Simulation summary

Within r2SCAN+U+rVV10, CdFe2I8 (No. 12) is found to have an electron density-of-states effective mass of 3.6 m0, a NC (300 K) of 1.7e+20 cm^-3, a separation between the lowest conduction band and the next one of the same spin of 0.03 eV, a hole effective mass mh* of 3.0 m0, a mh* (DOS) of 3.9 m0 and a valence-band effective DOS at 300 K of 2e+20 cm^-3. TiW (No. 65) was studied in DFT-r2SCAN, where its DOS at EF equals 1.13 per eV per atom. Within DFT-r2SCAN, MnCu3 (P63/mmc) is found to have a d ln M/d ln V of 0.34 and a bulk modulus of elasticity of 136 GPa. Within r2SCAN+rVV10, PbUS3 (No. 62) is found to have a charge-current spin polarization Pj of 100 %.